Simulation summary

The (Nᵢ–Mn_Ga) defect complex in wurtzite GaN (P6₃mc) (charge -1, Cs symmetry, local vibrational mode: the highest of 3, mainly a stretch of N-N) was studied in RPBE at r2SCAN's lattice, where its harmonic frequency ω equals 1082 cm-1.
the gas-phase dissociation Y(NH2)(OEt)2⁻ → Y(OEt)2⁻ + NH2 was studied in ωB97M-V//ωB97X-D3(BJ) (remark: not checked against measurements), where its dissociation energy at 0 K equals 3.58 eV.
Within GGA-PBEsol, the band of the O-H stretch of weakly hydrogen-bonded OH bonded to Si (the lower in wavenumber of 2 such; one mode per cell) at the reacting site before the step O-SiMe3* + ZrCl4 → O-ZrCl3* + SiMe3Cl (earlier: SiMe3(NMe2) binds at O-H and loses NMe2 as HNMe2) on OH-terminated α-cristobalite SiO₂(101) with 4.9 single Si-OH groups per nm² (1.6 nm² cell) (remark: such values missed their lab check in r2SCAN+rVV10) is found to have a harmonic frequency ω of 3506 cm-1.
Within rev-vdW-DF2, CHC(O)CHC(CH)O on Ir(100) is found to have a shortest C–Ir bond length between adsorbate and surface of 2.06 Å, a shortest O–Ir bond length between adsorbate and surface of 2.08 Å, a r_max(C–C), adsorbate-internal bonds of 1.50 Å and a carbon–oxygen bond length in the adsorbate of 1.32 Å.
the dissociation of adsorbed SiHF₂ into adsorbed SiHF and F on the Si/Ti-terminated Ti₅Si₃(0001) surface was studied in r2SCAN+rVV10//rev-vdW-DF2 (remark: not checked against measurements; run without spin, with rev-vdW-DF2's change with spin added; the program warned about an electronic state), where its ΔE_r (each adsorbed species calculated separately) equals -0.82 eV.
Co segregated to the (21-31) twin boundary in hexagonal close-packed Ru (substituting for Ru, 3.21 solute atoms per nm²) was studied in PBEsol + Landauer transport (remark: the same calculation in r2SCAN missed its lab check on pure metals' clean boundaries; what a magnetic solute adds depends strongly on the functional; the functionals differ on the solute's moment; may not be converged; its magnetic state is unsure), where its solute-induced increase in specific grain boundary resistance equals -0.001 fΩ m², its ASR (area-specific resistance) equals 0.766 fΩ m², its 1 − T̄ (T̄ = mean electron transmission probability) equals 53.6 % and its Landauer–Büttiker conductance per unit area equals 0.6995 ×10¹⁵ S/m².
A surface Cu atom (bonded to 9 Cu, and to Cl and W of the adsorbate; 0.1 Å above the adsorbate-free surface's top heavy atom; one of 3 alike) beside the adsorbed product of the step WCl5 → WCl4* + Cl* on uncovered (111) face of copper (coverage 1.14 per nm²) was studied in r2SCAN+rVV10 (remark: may be in another magnetic state; the product may have lower forms), where its minimum bond distance r_min(Cu–Cu) equals 2.47 Å, its max. Cu-Cu bond distance equals 2.64 Å, its Cu–Cl bond length to the adsorbate equals 2.44 Å and its Cu–W bond length to the adsorbate equals 3.05 Å.
The reaction WF6 → WF5* + F* (dissociative adsorption) on bare Au(111) facet (1.16 nm² cell) was studied in r2SCAN+rVV10, where its d(W–F) at the TS (bond cleaved) equals 3.17 Å and its lower limit of the transition-state imaginary frequency equals 76 cm-1.
Interstitial Ag in α-Al2O3 (R-3c) (charge +2, spin 1/2, about Ci symmetry, nucleus: Al with 6 O at 1.82 to 1.99 Å, 3.71 Å from the atom with the most spin, mean of 2 alike) was studied in DD-PBE0 on HSE06 geometries, where its aluminum-27 nuclear quadrupole coupling eQV_zz/h equals -3.03 MHz and its local spin population from Voronoi analysis equals 0.002 electrons.
Within HSE, the (Si_Zr–F_O) defect complex in monoclinic ZrO₂ (P2₁/c) (charge 0, spin 1/2, on the O site with 4 Zr at a mean 2.21 Å, about C1 symmetry, nucleus: Zr with 7 O at 2.05 to 2.28 Å, 3.43 Å from the atom with the most spin) (remark: this charge is never the stable one) is found to have an e²qQ/h (⁹¹Zr) of -18.5 MHz, an EFG asymmetry (V_xx − V_yy)/V_zz of 0.62, a local spin population from Voronoi analysis of 0.011 electrons, a PAW-sphere s spin population of the atom of 0.002 electrons, a p-orbital spin population in the atom's PAW sphere of 0.001 electrons and an integrated d spin density inside the atomic PAW sphere of 0.009 electrons.
Within GGA-PBEsol, monoclinic (P21/c) HfO2 with Be on 3.12% of the cation sites and compensating vacancies on 1.56% of the O sites (clamped to the polar phase's (001) plane at 0% biaxial strain, in its own lowest orientation, one quasi-random Hf31BeO63 cell) (remark: not checked against measurements) is found to have an energy difference from the polar Pca2_1 film, E − E_film(Pca2_1) of -60.4 meV per formula unit.
Within TASK, O interstitial near the Si₂N₂O–Si(001) interface (2.6 Å into the amorphous Si2N2O from interface 2, bonded to 3 Si at charge 0, bonded to 3 Si at charge -2) (remark: one site in one model; one charge is only metastable; the same calculation in HSE06 missed its lab check) is found to have an ε(0/-2) − E_VBM, Si of 1.55 eV.
a 6-atom Bi cluster on bare ZrN(100) (lowest form found, unreacted with the surface) was studied in r2SCAN+rVV10 (remark: this method missed its lab check; the program warned about an electronic state; the flat form isn't level), where its adatom detachment energy (one atom, final state an isolated adatom) equals -0.14 eV.
the second transition state in the aqueous oxidation of the Ge-Si bond of GeH3-SiH3 (a cluster model of SiGe) by H2O2 with HF (3 further explicit waters, etchant at 1 mol/L, its parts already together, multistep oxidation; at this point: Ge-O forms, Ge-Si breaks, O-O breaks and 2 H transfers) was studied in ωB97M-V/SMD//B3LYP-D4, where its Ge-Si Wiberg bond order (bond to the leaving group) equals 0.74, its IAO net charge q(Ge) of the central atom equals 0.16 e, its charge of the departing Si atom in the intrinsic atomic orbital basis equals 0.66 e and its Wiberg bond index of the forming Ge–O bond equals 0.15.
the loss of one Cl atom from adsorbed RhCl(PF₃)₂ to the Rh(211) surface, leaving Rh(PF₃)₂* and Cl*, at a CH₃ precoverage of 7.9 per nm² (1.78 nm² cell) was studied in harmonic transition-state theory on RPBE//rev-vdW-DF2 (remark: the layer rearranges into a higher form than its reference, and a lower one may exist; a pose with a barely broken bond is lower; an adsorbed state may be short-lived; the barrier may be too high, as the path starts above the reactants' lowest state; the saddle has no imaginary mode on a rigid slab; the search may have missed a lower arrangement of the layer; may be too fast, as any rise to the separated fragments isn't counted; the reactant is unbound in this method, so this means little), where its base-10 logarithm of the forward reaction rate constant in s⁻¹ at 200 °C equals 6.5, its base-10 logarithm of the forward reaction rate constant in s⁻¹ at 300 °C equals 7.5 and its base-10 logarithm of the forward reaction rate constant in s⁻¹ at 400 °C equals 8.3.
Within ωB97M-V/SMD//B3LYP-D4, the aqueous etch step in which F⁻ breaks the Si-O bond of SiH₃-OH (3 further explicit waters, etchant at 1 mol/L, associative path) (remark: this method missed its lab check; the change with temperature is unreliable; rough, as its top isn't a saddle) is found to have a lg(k/s⁻¹) per bond from Eyring theory at 80 °C and c(etchant) = 1 mol/L of -0.5.
The (Zr_Hf–N_O) defect complex in ferroelectric orthorhombic HfO₂ (charge 0, spin 1/2, on the O site with 3 Hf at a mean 2.10 Å, about C1 symmetry, nucleus: O with 3 Hf at 2.04 to 2.14 Å, 2.81 Å from the atom with the most spin) was studied in HSE (remark: the electron may be partly the host's own), where its ¹⁷O principal hyperfine coupling constant (smallest in magnitude) equals -5.27 MHz, its ¹⁷O A-tensor eigenvalue of intermediate magnitude equals -5.37 MHz, its ¹⁷O A-tensor eigenvalue of largest magnitude equals -17.6 MHz and its core spin-polarisation contribution to A_iso(¹⁷O) equals 3.15 MHz.
Within PBE0-D3(BJ)//ωB97X-D3(BJ), the gas-phase reaction of SiH(N(CH₃)₂)3 and GeH₄ yielding SiH₂(N(CH₃)₂)2 and GeH₃N(CH₃)₂ (remark: not checked against measurements) is found to have a ΔH‡ (298 K, singlet path, vs. separated reactants) of 123.4 kJ/mol.
One impact of a neutral 25 eV H atom on uncovered TiN(100) substrate (incident along the normal, on a line that passes 1.08 Å from N at the top and 1.12 Å from Ti 0.2 Å below the top, slab at 0 K) was studied in r2SCAN molecular dynamics (remark: the total energy wasn't well conserved; one trajectory, not a mean; leaves out the loss to the electrons, which may be larger), where its maximum recoil energy E_r,max of Ti slab atoms equals 0.93 eV and its maximum recoil energy E_r,max of N slab atoms equals 4.59 eV.
Within PBEsol (partly with r2SCAN force constants) + T-matrix and Boltzmann transport, a Feᵢ center in wurtzite ZnO (charge +2, 4 unpaired electrons, no free-carrier scattering, 1e20 defects/cm³) (remark: the same calculation in r2SCAN missed its lab check on dopants that give free carriers; the defect's scattering is probably a little low; leaves out scattering by the defect's spin or reorientation; the longest shear waves are probably too slow; sensitive to a small gap between the defect's levels) is found to have an average phonon-defect scattering rate at 0.5 THz due to force-constant changes only of 0.034 ns⁻¹ and an average phonon-defect scattering rate at 1 THz due to force-constant changes only of 0.85 ns⁻¹.
Within r2SCAN ΔSCF on HSE06 geometries, an O atom (bonded to 2 Si at 1.61 to 1.67 Å with an angle of 134°; 3.0 Å from the defect's centre; 1.4 Å into the amorphous SiO2 from the interface) at a Si dangling bond (backed by three Si, a centre of the Pb family) with B in place of the Si (charge -1; spin moment 1 μB; 1.1 Å into the Si from the interface) in a stack of structural model 3 of SiO₂ on (001)-oriented Si (remark: atoms' shifts narrowly missed their lab check; one small model of the interface; the mean of any spin-split line) is found to have an O 1s core-level shift relative to the same atom in the defect-free structure of -0.61 eV.
Co(CH3CH(CH2)NC(CH3)NCH(CH3)CH3) adsorbed on Co/Si-terminated CoSi(100) precovered with 15.4 Si per nm² (1.56 nm² cell) was studied in rev-vdW-DF2 (remark: the surface itself rearranges; the layer rearranges into a higher form than its reference, and a lower one may exist; the layer is metastable), where its Bader charge on the adsorbate (net) equals -1.64 e, its ΔΦ_ads equals -0.99 eV and its upper end of the adsorbate's harmonic vibrational spectrum equals 3116 cm-1.
the reaction Al(CH3CH(CH2)CH3)(EtCp)* → Al(EtCp)* + CH3CH(CH2)CH3* on Al-terminated Ni2Al3(10-11) was studied in harmonic transition-state theory on rev-vdW-DF2 (remark: this method missed its lab check on barriers; an adsorbate's ring lies on the surface, and has nearly left its metal), where its base-10 logarithm of the forward reaction rate constant in s⁻¹ at 200 °C equals 6.6, its base-10 logarithm of the forward reaction rate constant in s⁻¹ at 300 °C equals 7.7 and its base-10 logarithm of the forward reaction rate constant in s⁻¹ at 400 °C equals 8.4.
Within r2SCAN + T-matrix and Boltzmann transport, a Ni_Ga center in α-Ga₂O₃ (R-3c) (charge -1, 2 unpaired electrons, no free-carrier scattering, 1e20 defects/cm³) (remark: this method missed its lab check on dopants that give free carriers; leaves out scattering by the defect's spin or reorientation) is found to have a mode-averaged phonon scattering rate at 1.5 THz due solely to defect-induced mass disorder of 0.0061 ns⁻¹, a mode-averaged phonon scattering rate at 2 THz due solely to defect-induced mass disorder of 0.021 ns⁻¹, a mode-averaged phonon scattering rate at 3 THz due solely to defect-induced mass disorder of 0.15 ns⁻¹, a mode-averaged phonon scattering rate at 4 THz due solely to defect-induced mass disorder of 0.96 ns⁻¹, a mode-averaged phonon scattering rate at 6 THz due solely to defect-induced mass disorder of 2.7 ns⁻¹ and a mode-averaged phonon scattering rate at 8 THz due solely to defect-induced mass disorder of 3.8 ns⁻¹.
the gas-phase reaction Hf(CH3O)(MeCp)2(CH3) + cyclo[OSiH2OSiH2OSiH2] → Hf(OSiH2OSiH2OSiH2OCH3)(MeCp)2(CH3) (second reactant: a molecular model of a siloxane ring of three Si; surface modeled: silica) was studied in ωB97X-D3(BJ), where its q_Hirshfeld(Hf) in the product equals 0.58 e and its Si Hirshfeld charge (reaction site, product) equals 0.47 e.
A Mo_Si center in zinc-blende SiC (net spin 1 μB at charge +1 and 2 μB at charge 0) was studied in r²SCAN (remark: such values missed their lab check), where its emission bandwidth at 0 K for electron capture by a center of charge +1 equals 0.38 eV and its emission linewidth at 0 K for hole capture by the 0 charge state equals 0.38 eV.
A Zn atom (bonded to 3 O; to 4 O without the defect; 2.35 Å from the defect) at an O vacancy with one H 2.3 Å away (charge -1; as H on metal; the missing O was bonded to 1 In and 4 Zn; the metals nearest to the vacant site are Zn at 1.5 Å, Zn at 1.7 Å, Zn at 2.0 Å, Zn at 2.4 Å and In at 2.4 Å) in In-Zn-O in the amorphous phase (In:Zn at. ratio 1:5) was studied in LAK on r2SCAN geometries (remark: such values missed their lab check; a learned potential made the glass; it may ionize in a larger cell; metals trap two of the electrons, and in HSE06 such forms are almost never as stable as charge +1), where its ⁶⁷Zn NMR quadrupolar coupling parameter C_Q equals 32.3 MHz.
A freestanding [0001]-oriented nanowire, 1.25 nm in diameter, of Re (P6₃/mmc) (37 atoms per repeat) was studied in r²SCAN, where its average bond length change upon relaxation from the ideal cut equals -1.5 % and its maximum transverse internuclear separation d_max in the wire equals 10.8 Å.
a C dangling bond back-bonded to three Si atoms near the interface of SiO₂ on the polar (0001) and (000-1) faces of 4H-SiC (0.8 Å into the 4H-SiC from interface 2, the C face, (000-1), of 4H-SiC against SiO2, total charge +1, reaction: among the atoms of C-H + H on an anion, a step that breaks O-H and forms C-H) was studied in HSE (remark: one path at one site in one model; a more direct path may be much lower; the reactants have a lower arrangement; this method missed its lab check), where its ΔE‡ (forward) equals 1.45 eV.
A Ni_Ti center in tetragonal SrTiO₃ (net spin 0 μB at charge 0 and 1 μB at charge -1) was studied in r2SCAN + one-dimensional multiphonon theory with HSE06 coupling (remark: one charge is never the lowest (negative U); depends on the cell's size; may include a distortion of the host itself; other routes probably dominate; such values missed their lab check badly, and real capture can be far faster), where its direct non-radiative multiphonon capture cross-section for holes at 300 K, defect initially in charge state -1 equals 7.6e-16 cm².
Within r2SCAN+rVV10, the etch step *Ga + *PH2 + HCl(g) → *Ga-Cl + PH3(g) (HCl turning PH2 into PH3; once the site has reacted with 2 HCl) on unpassivated GaP(110) surface (1.25 nm² cell) is found to have a product-state length of the new Ga-Cl bond of 2.13 Å.
Within r²SCAN, an In atom (bonded to 6 O; to 5 O without the defect; 3.77 Å from the defect) at interstitial H (charge -1; as H on metal; nearest metals Ga at 1.8 Å, In at 1.9 Å, Ga at 2.8 Å, Ga at 3.0 Å and Zn at 3.2 Å) in In-Ga-Zn oxide (amorphous, 1:4:1 metal atomic ratio) (remark: not checked against measurements; a learned potential made the glass; usually not the lowest form at this charge; without the cell's charged background, about 0.2 eV higher per unit of positive charge; with the core hole its sign may differ) is found to have an In 1s binding energy shift without final-state effects, relative to the In average in the defect-free film of 0.04 eV and an initial-state In 1s core-level shift (CLS) from the same atom's binding energy in the pristine structure of -0.39 eV.